periclase (magnesium monoxide), B-on-Mg substitution, most stable geometry for each charge state by r2SCAN (remark: the supercell may bias an open shell's anisotropy; not checked against measurements) -> slope of the defect formation energy versus biaxial strain in the (001) plane (tensile positive) for charge state 0 -34 meV/%, minimum ∂E_form/∂ε over orientations, uniaxial tension along [110] with lateral relaxation, charge state 0 -48 meV/%, highest slope of formation energy vs. tensile strain among defect orientations, uniaxial stress along [110], charge 0 15 meV/%
indium gallium zinc oxide (P2/m), Ir-on-Ga substitution, cations ordered, energetically most favourable configuration at each charge by r2SCAN (remark: the supercell may bias an open shell's anisotropy; not checked against measurements) -> strain derivative of the defect formation energy, dE_f/dε, for biaxial tension in the (001) plane, q = +1, E_F at the VBM -9 meV/%, formation energy change per unit tensile strain under [100] uniaxial stress, q = +1, E_F at the valence band maximum 26 meV/%
alpha-aluminum(III) oxide (R-3c), Co-on-Al substitution, most stable geometry for each charge state by DD-r2SCAN (remark: the supercell may bias an open shell's anisotropy; not checked against measurements) -> strain derivative of the defect formation energy, dE_f/dε, for biaxial tension in the (001) plane, q = +1, E_F at the VBM 80 meV/%, formation energy change per unit tensile strain under [100] uniaxial stress, q = +1, E_F at the valence band maximum 28 meV/%
α-quartz SiO2 (P3221), Sb on Si's site, in its lowest form at each charge by r2SCAN (remark: the supercell may bias an open shell's anisotropy; not checked against measurements) -> slope of the defect formation energy versus biaxial strain in the (001) plane (tensile positive) for charge state 0 -39 meV/%, minimum ∂E_form/∂ε over orientations, uniaxial tension along [100] with lateral relaxation, charge state 0 -24 meV/%, highest slope of formation energy vs. tensile strain among defect orientations, uniaxial stress along [100], charge 0 -1 meV/%
cubic scandium sesquioxide (Ia-3), vacant O site adjacent to a F-on-O substitution, most stable geometry for each charge state by HSE06 (remark: the supercell may bias an open shell's anisotropy; not checked against measurements) -> min. slope of formation energy vs. (001) biaxial tensile strain across orientational variants of the defect, charge 0 -60 meV/%, upper bound over defect orientations of the formation energy change per unit tensile biaxial strain in the (001) plane, defect charge 0 0 meV/%, minimum ∂E_form/∂ε over orientations, uniaxial tension along [110] with lateral relaxation, charge state 0 -32 meV/%, highest slope of formation energy vs. tensile strain among defect orientations, uniaxial stress along [110], charge 0 12 meV/%
monoclinic ZrO2 (P21/c), Os on Zr's site, in its lowest form at each charge by HSE06 (remark: the supercell may bias an open shell's anisotropy; not checked against measurements) -> strain derivative of the defect formation energy, dE_f/dε, for biaxial tension in the (001) plane, q = +1, E_F at the VBM 156 meV/%, formation energy change per unit tensile strain under [100] uniaxial stress, q = +1, E_F at the valence band maximum 43 meV/%
hexagonal lanthanum sesquioxide (P-3m1), N-on-O substitution, most stable geometry for each charge state by r2SCAN (remark: the supercell may bias an open shell's anisotropy; not checked against measurements) -> slope of the defect formation energy versus biaxial strain in the (001) plane (tensile positive) for charge state 0 -28 meV/%, formation energy change per unit tensile strain under [100] uniaxial stress, defect charge 0 -5 meV/%
hafnium(IV) oxide (Pca2_1), Si-on-Hf substitution adjacent to a C-on-O substitution, most stable geometry for each charge state by DD-r2SCAN (remark: the supercell may bias an open shell's anisotropy; not checked against measurements) -> strain derivative of the defect formation energy, dE_f/dε, for biaxial tension in the (001) plane, q = +1, E_F at the VBM -132 meV/%, formation energy change per unit tensile strain under [100] uniaxial stress, q = +1, E_F at the valence band maximum -30 meV/%
cubic yttrium sesquioxide, vacant O site adjacent to a vacant O site, most stable geometry for each charge state by r2SCAN (remark: the supercell may bias an open shell's anisotropy; not checked against measurements) -> lowest (most negative or least positive) strain derivative of the formation energy among defect orientations, (001) biaxial tension, charge state +1, Fermi level at the valence band maximum -29 meV/%, maximum dE_f/dε over defect orientations for biaxial tensile strain in the (001) plane, q = +1, E_F at the VBM 3 meV/%, rate of change of the formation energy with uniaxial-stress tensile strain along [110], q = +1, Fermi energy at the valence band edge, lowest value over orientations -20 meV/%, max ∂E_form/∂ε for [110] uniaxial stress, tension positive, maximum taken over orientations, charge state q = +1, ε_F = VBM 22 meV/%
cubic diindium trioxide, N-on-O substitution adjacent to a N-on-O substitution, most stable geometry for each charge state by DD-r2SCAN (remark: the supercell may bias an open shell's anisotropy; not checked against measurements) -> lowest (most negative or least positive) strain derivative of the formation energy among defect orientations, (001) biaxial tension, charge state +1, Fermi level at the valence band maximum -114 meV/%, maximum dE_f/dε over defect orientations for biaxial tensile strain in the (001) plane, q = +1, E_F at the VBM 57 meV/%, rate of change of the formation energy with uniaxial-stress tensile strain along [110], q = +1, Fermi energy at the valence band edge, lowest value over orientations -39 meV/%, max ∂E_form/∂ε for [110] uniaxial stress, tension positive, maximum taken over orientations, charge state q = +1, ε_F = VBM 65 meV/%
beta-gallium sesquioxide (C2/m), Cr-on-Ga substitution, most stable geometry for each charge state by r2SCAN (remark: the supercell may bias an open shell's anisotropy; not checked against measurements) -> strain derivative of the defect formation energy, dE_f/dε, for biaxial tension in the (001) plane, q = +2, E_F at the VBM -1 meV/%, formation energy change per unit tensile strain under [100] uniaxial stress, q = +2, E_F at the valence band maximum 5 meV/%
β-trisilicon tetranitride (P6_3/m), vacant Si site adjacent to a vacant N site, most stable geometry for each charge state by DD-r2SCAN (remark: the supercell may bias an open shell's anisotropy; not checked against measurements) -> slope of the defect formation energy versus biaxial strain in the (001) plane (tensile positive) for charge state 0 -184 meV/%, minimum ∂E_form/∂ε over orientations, uniaxial tension along [100] with lateral relaxation, charge state 0 -127 meV/%, highest slope of formation energy vs. tensile strain among defect orientations, uniaxial stress along [100], charge 0 7 meV/%
α-quartz germanium(IV) oxide (P3_121), vacant O site adjacent to a vacant Ge site, most stable geometry for each charge state by HSEsol (remark: the supercell may bias an open shell's anisotropy; not checked against measurements) -> strain derivative of the defect formation energy, dE_f/dε, for biaxial tension in the (001) plane, q = +1, E_F at the VBM 113 meV/%, rate of change of the formation energy with uniaxial-stress tensile strain along [100], q = +1, Fermi energy at the valence band edge, lowest value over orientations -41 meV/%, max ∂E_form/∂ε for [100] uniaxial stress, tension positive, maximum taken over orientations, charge state q = +1, ε_F = VBM 145 meV/%
sinoite (disilicon dinitride oxide), vacant Si site adjacent to a F-on-O substitution, most stable geometry for each charge state by HSE06 (remark: the supercell may bias an open shell's anisotropy; not checked against measurements) -> strain derivative of the defect formation energy, dE_f/dε, for biaxial tension in the (001) plane, q = -1, E_F at the VBM -93 meV/%, formation energy change per unit tensile strain under [100] uniaxial stress, q = -1, E_F at the valence band maximum -72 meV/%
HfZrO4 (Pc), N on O's site, an ordered alloy, in its lowest form at each charge by r2SCAN (remark: the supercell may bias an open shell's anisotropy; not checked against measurements) -> strain derivative of the defect formation energy, dE_f/dε, for biaxial tension in the (001) plane, q = +2, E_F at the VBM -90 meV/%, formation energy change per unit tensile strain under [100] uniaxial stress, q = +2, E_F at the valence band maximum -22 meV/%
calcium difluoride (Fm-3m), F self-interstitial, most stable geometry for each charge state by DD-r2SCAN (remark: the supercell may bias an open shell's anisotropy; not checked against measurements) -> slope of the defect formation energy versus biaxial strain in the (001) plane (tensile positive) for charge state 0 -51 meV/%, minimum ∂E_form/∂ε over orientations, uniaxial tension along [110] with lateral relaxation, charge state 0 -34 meV/%, highest slope of formation energy vs. tensile strain among defect orientations, uniaxial stress along [110], charge 0 5 meV/%